Computed values

- ordered CdSe<sub>0.8</sub>Te<sub>0.2</sub> (space group I-4, no. 82), neutral Te<sub>i</sub>, 30-atom cell, μ<sub>i</sub> = μ<sub>i</sub>(pure element): r²SCAN formation energy 1.98 eV
- VY<sub>2</sub>AsO<sub>8</sub> (space group I-4m2, no. 119), neutral v<sub>O</sub> (next to 1 V), 36-atom cell, μ<sub>i</sub> = μ<sub>i</sub>(pure element): GGA-PBEsol formation energy 5.66 eV
- ordered Cd<sub>0.125</sub>Zn<sub>0.875</sub>S<sub>0.75</sub>Te<sub>0.25</sub> (space group P3m1, no. 156), neutral V<sub>S</sub> (site 3 of 6), 48-atom cell, μ<sub>i</sub> = μ<sub>i</sub>(pure element): vdW-DF2 (remark: doubtful: it includes the strain energy of another functional's geometry) formation energy 2.98 eV
- CsI<sub>2</sub>Br (space group Pnma, no. 62), neutral Br<sub>i</sub>, 32-atom cell, μ<sub>i</sub> = μ<sub>i</sub>(pure element): HSE (remark: doubtful: it includes the strain energy of another functional's geometry) formation energy 0.68 eV
- Nb<sub>2</sub>CN (space group P-6m2, no. 187), neutral C<sub>N</sub>, 32-atom cell, μ<sub>i</sub> = μ<sub>i</sub>(pure element): LAK (remark: doubtful: it includes the strain energy of another functional's geometry) formation energy 1.58 eV
- Ni<sub>2</sub>SrSb<sub>2</sub> (space group P4/nmm, no. 129), neutral V<sub>Ni</sub> (5-fold site), 30-atom cell, μ<sub>i</sub> = μ<sub>i</sub>(pure element): PET-OMat-S (machine-learned potential) formation energy 0.51 eV
- K2NaInI4 (space group P2/m), neutral K vacancy (site 1 of 2), 32-atom cell, from the pure elements: r²SCAN formation energy 3.23 eV
- Ti<sub>2</sub>ScLiO<sub>6</sub> (space group R3, no. 146), neutral V<sub>Li</sub>, 40-atom cell, μ<sub>i</sub> = μ<sub>i</sub>(pure element): r2SCAN+D3(BJ) (remark: doubtful: it includes the strain energy of another functional's geometry) formation energy 5.93 eV
- ordered Zr<sub>1.5</sub>Ti<sub>1.5</sub>TaSi<sub>4</sub> (space group Pm, no. 6), neutral V<sub>Ti</sub> (site 3 of 3), 32-atom cell, μ<sub>i</sub> = μ<sub>i</sub>(pure element): r2SCAN+SOC (remark: doubtful: it includes the strain energy of another functional's geometry) formation energy 2.81 eV
- TaNb7N5 (space group Amm2), neutral Nb vacancy (site 4 of 4), 26-atom cell, from the pure elements: GGA-PBEsol formation energy 2.61 eV
- SnGe<sub>4</sub>Si<sub>9</sub> (space group R3m, no. 160), neutral Si<sub>Ge</sub> (next to 1 Si and 3 Sn), 42-atom cell, μ<sub>i</sub> = μ<sub>i</sub>(pure element): r2SCAN+SOC (remark: doubtful: it includes the strain energy of another functional's geometry) formation energy 0.03 eV
- Al<sub>2</sub>GaPSb<sub>2</sub> (space group P1, no. 1), neutral V<sub>Al</sub> (site 4 of 4), 24-atom cell, μ<sub>i</sub> = μ<sub>i</sub>(pure element): GGA-PBEsol (remark: doubtful) formation energy 2.49 eV